{"compound": "amorphous gallium-zinc oxide (1:1 Ga:Zn)", "system": "O atom (bonded to 1 Ga and 3 Zn at 1.87 to 2.14 Å), undefected host, quenched structure no. 3", "method": "r2SCAN with semicore states", "remark": "such values missed their lab check; a learned potential made the glass", "¹⁷O quadrupolar coupling constant C_Q [MHz]": 2.94}
{"compound": "a shorted capacitor of polar (Pca21) Hf0.5Zr0.5O2 (111) between Ir(111) electrodes", "system": "6 cation planes thick, ordered alloy, fcc Ir strained to fit the film, abrupt single-domain model, polarization counted from cubic fluorite, with 1/2 O added and 1/2 H added for each outermost cation at its top interface", "method": "LDA on r2SCAN+rVV10 geometries", "remark": "not checked against measurements", "polarisation-induced change in mean electron barrier Δφn (both interfaces, up state minus down state) [eV]": 0.11, "energy of the up-polarized state relative to the down-polarized state [J/m^2]": -0.31}
{"compound": "Si(100)-(2×1), with one Br on each dimer atom", "system": "one impact of a neutral 25 eV Cl atom, incident along the normal, aimed at a point 0.1 Å from the highest Si atom, on a line that passes 0.77 Å from Br 2.1 Å above the top and 0.10 Å from Si at the top, slab at 0 K", "method": "r2SCAN", "remark": "not checked against measurements; one trajectory, not a mean", "net impact-induced energy change after slab relaxation, counting departed species at rest and taking the unimpacted slab plus free projectile as zero [eV]": 3.81}
{"compound": "CdS", "space_group": "F-43m", "system": "in tension along [100], other stresses relaxed", "method": "r2SCAN", "remark": "past the first instability in r2SCAN", "[010] lateral strain at a longitudinal tensile strain of 55% [%]": -14.3, "[010] lateral strain at a longitudinal tensile strain of 57.5% [%]": -16.6}
{"compound": "diffusion of the pair of substitutional W and a vacancy on Al sites along the Σ5 (210)[001] symmetric tilt grain boundary in L12 Al3Sc", "method": "r2SCAN", "remark": "not checked against measurements", "energy of the defect at the boundary minus that of the same defect in bulk Al3Sc [eV]": -1.33}
{"compound": "polar Pca2_1 Hf0.5Zr0.5O2(001) slab between the O faces of two RuO2(100) electrodes shorted together", "system": "8 cation planes thick, ordered alloy, rutile RuO2 strained to fit the film, abrupt single-domain model, polarization counted from cubic fluorite, with 1/2 H added for each outermost cation at its top interface, polarized toward the top interface", "method": "r2SCAN+rVV10", "remark": "not checked against measurements; an electrode reconstructed", "out-of-plane zero-field polarization of the structure at the film center, relative to cubic fluorite [μC/cm²]": 38.9, "εzz at the film center (relative to bulk at the same in-plane lattice) [%]": 0.3}
{"compound": "AlAs (F-43m) with 6.25% of the As atoms replaced by O (1.4×10²¹ cm⁻³)", "system": "periodic dopant array, charge state q = 0, cell fixed to the undoped r2SCAN lattice, local symmetry 3m, no SOC", "method": "LAK on r2SCAN geometries", "remark": "not checked against measurements; one dopant per cell can't show mixed charge states", "free carriers per dopant in the host bands": 0.00}
{"compound": "a single Pt adatom at a B step (with a triangular microfacet) of Ti(0001)", "method": "transition-state theory on r2SCAN+rVV10 with PBEsol's prefactor", "remark": "this method missed its lab check on barriers; the prefactor is assumed, and may be tenfold off", "step-down rate per path via exchange with a step-edge atom at 25 °C [s⁻¹]": 5.4e+06, "step-down rate per path via exchange with a step-edge atom at 100 °C [s⁻¹]": 7.2e+07, "step-down rate per path via exchange with a step-edge atom at 250 °C [s⁻¹]": 1.4e+09, "step-down rate per path via exchange with a step-edge atom at 400 °C [s⁻¹]": 7e+09}
{"compound": "a-In–Ga–Zn–O with cation ratio In:Ga:Zn = 1:3:2", "system": "Zn atom (bonded to 4 O; 3.75 Å from the defect) at an O vacancy holding one H (charge +1; as H on metal; the missing O was bonded to 2 In and 1 Ga; nearest metals In at 1.9 Å, In at 2.1 Å, Ga at 2.8 Å, Zn at 3.3 Å and Ga at 3.4 Å)", "method": "LAK on r2SCAN geometries", "remark": "such values missed their lab check; a learned potential made the glass", "⁶⁷Zn NMR quadrupolar coupling parameter C_Q [MHz]": 29.1}
{"compound": "F⁻-induced Sn–O bond scission in the SnO2 model cluster Sn(OH)3-OSn(OH)3 in water", "system": "pathway with the entering group first bound to the metal, at 1 M etchant with 3 more explicit waters", "method": "LC-ωPBE-D3(BJ)/SMD//B3LYP-D4", "remark": "this method missed its lab check; the metal has fewer neighbors than in many solids, so may react far more easily than its film; the metal may hold too few waters; ωB97M-V's barriers on metals are below measured ones; forms with a further bridge, which can be much lower, were left out", "overall free-energy barrier ΔG‡ (25 °C, largest climb from the reactants or any earlier minimum) [kJ mol⁻¹]": 47.4, "log10 of the per-bond transition state theory rate in s⁻¹ at 25 °C in 1 M etchant": 4.5}
{"compound": "a-InGaZnO4 at a low density of 4.75 g/cm³", "system": "O atom (neighbours Ga at 1.86 Å (which has 4 O), Zn at 1.92 Å (3 O), In at 2.21 Å (5 O)), pristine structure from quench run 8, 1 eV line broadening, absolute energy scale set by the measured peak of ZnO", "method": "r2SCAN with a full core hole", "remark": "such values missed their lab check; a learned potential made the glass", "E_onset (O K-edge, σ = 0.25 Mb) [eV]": 531.82, "O K-edge XAS centroid (528–548 eV) [eV]": 538.42, "O K-edge NEXAFS peak position (1st of 4) [eV]": 533.2, "O K-edge absorption peak energy (2nd of 4 peaks) [eV]": 537.0, "O K-edge absorption peak energy (3rd of 4 peaks) [eV]": 542.8, "O K-edge XAS peak position (4th of 4 peaks) [eV]": 546.5}
{"compound": "lanthanum-doped Hf0.75Zr0.25O2, antipolar orthorhombic phase (Pbca), 12.5% of cation sites doped, 3.12% of oxygen sites vacant as compensation", "system": "zero external stress, random alloy modelled by one Hf21Zr7La4O62 SQS", "method": "r2SCAN+rVV10", "crystal volume per cation-sublattice site [Å3]": 34.48}
{"compound": "α-cristobalite SiO2(101) with a single-silanol density of 4.9 nm⁻²", "system": "reaction O-H* + POCl3 → O-POCl2* + HCl (first ligand exchange), simulation cell of area 1.63 nm²", "method": "transition-state theory on HSE06-D3(BJ)//r2SCAN+rVV10 with a CCSD(T) cluster correction", "remark": "r2SCAN+rVV10 missed its lab check on barriers", "log10 of the first-order rate constant in s⁻¹ for barrier crossing from the adsorbed state at 300 °C": -3.3, "log10 of the first-order rate constant in s⁻¹ for barrier crossing from the adsorbed state at 400 °C": -1.1}
{"compound": "[Te(H2PO4)(OH)3] in aqueous solution", "system": "seesaw, singlet, ligand bound by 1 phosphoryl O, protonated at phosphoryl O ×2; ligand, in any protonation state: phosphate", "method": "ωB97M-V/SMD//B3LYP-D4 with no outer waters", "IAO net charge q(Te) [e]": 2.16, "H2PO4 ligand charge (IAO) [e]": -0.85, "IAO group charge averaged over the hydroxide ligands [e]": -0.44, "IAO charge on the most positive H [e]": 0.426}
{"compound": "antipolar orthorhombic (Pbca) HfO2 with La on 9.38% of the cation sites and V on 9.38% of the cation sites", "system": "stress-free, one quasi-random Hf26La3V3O64 cell", "method": "PBEsol", "remark": "not checked against measurements", "computed band gap (counting any defect levels) [eV]": 1.31}
{"compound": "Cr monomer at an A step (square microfacet) on Cu(111)", "method": "PBEsol", "adatom energy at the step bottom relative to the terrace [eV]": -0.669}
{"compound": "amorphous gallium-zinc oxide (1:2 Ga:Zn)", "system": "O atom (bonded to 2 Ga and 2 Zn at 1.86 to 2.45 Å), undefected host, quenched structure no. 4", "method": "LAK on r2SCAN geometries", "remark": "such values missed their lab check; a learned potential made the glass", "¹⁷O quadrupolar coupling constant C_Q [MHz]": -3.45}
{"compound": "a-In–Ga–Zn–O with cation ratio In:Ga:Zn = 1:4:1", "system": "In atom (with a share of the trapped electrons; neighbours O at 2.11, 2.17, 2.24, 2.46 and 2.46 Å; nearest metal Ga at 2.56 Å; 2.75 Å from the defect) at interstitial H (charge -1; as a hydroxyl; nearest metals In at 2.4 Å, Ga at 2.5 Å, Ga at 2.7 Å, In at 2.8 Å and In at 2.8 Å)", "method": "r2SCAN", "remark": "a learned potential made the glass; metals trap two of the electrons, and in HSE06 such forms are almost never as stable as charge +1; includes a lasting rearrangement of the glass", "ns(defect) − ns(no defect) within the same atom's sphere": 0.11}
{"compound": "Al4Sb3As", "space_group": "P-43m", "system": "Mg on Al's site, an ordered alloy", "method": "r2SCAN+rVV10", "QTAIM charge of the Mg atom with the defect in the 0 charge state [e]": 1.55, "QTAIM charge of the Mg atom with the defect in the -1 charge state [e]": 1.56}
{"compound": "ZrB2 (zirconium diboride)", "space_group": "P6/mmm, #191", "system": "Mn_Zr", "method": "r2SCAN", "Mn Bader charge [e]": 1.01, "atomic magnetic moment of manganese [μB]": 3.74, "trace of the relaxation volume tensor [Å3]": -3.2, "d_min(Mn-B) [Å]": 2.53, "d_min(Mn-Zr) [Å]": 3.14}
{"compound": "hcp Ru (11-24)[1-100] symmetrical tilt grain boundary containing F", "system": "on Ru sites, solute coverage 3.1 atoms/nm²", "method": "LAK + Landauer transport", "remark": "the same calculation in r2SCAN missed its lab check on pure metals' clean boundaries; may not be converged", "additional specific resistance due to the solute [fΩ m²]": 0.128, "specific resistance [fΩ m²]": 0.877, "mean probability of electron backscattering at the interface [%]": 60.8, "conductance per area from the Landauer formula [×10¹⁵ S/m²]": 0.6931}
{"compound": "the reaction CH3CH2OH* → CH3CHOH* + H* on Mo(110) precovered with 10.7 O per nm²", "system": "1.12 nm² cell", "method": "optB88-vdW//rev-vdW-DF2", "remark": "the same calculation in rev-vdW-DF2 missed its lab check on clean surfaces' barriers; the layer has a lower arrangement that the search missed", "ETS − EIS, with the adsorbed reactant as initial state [eV]": 1.31, "ETS(covered) − ETS(clean), both relative to the gas phase [eV]": 0.29}
{"compound": "monoclinic hafnia", "space_group": "P2_1/c, #14", "system": "nearest-neighbor S_O–In_Hf pair, charge 0, spin 1/2, on the O site with 3 Hf at a mean 2.08 Å, about C1 symmetry, nucleus: O with 4 Hf at 2.15 to 2.24 Å, 2.85 Å from the atom with the most spin", "method": "r2SCAN on HSE06 geometries", "remark": "this charge is never the stable one; in a test radical the isotropic part was over 25% off the all-electron value", "¹⁷O Fermi contact term [MHz]": -14.5, "uniaxial hyperfine constant b of the oxygen-17 nucleus (A∥ = a + 2b) [MHz]": -6.65}
{"compound": "wurtzite GaN (0001) slab model (space group P63mc, 6 cation layers, no substrate)", "system": "2×2 slab, F⁻ on the positive side and H⁺ on the negative side, each at a coverage of 1 per 35 Å²", "method": "r2SCAN+rVV10", "remark": "not checked against measurements; unsure, as the film's gap is nearly or fully closed in r2SCAN+rVV10; only metastable; rough", "ΔE(S→T) [eV]": -0.5}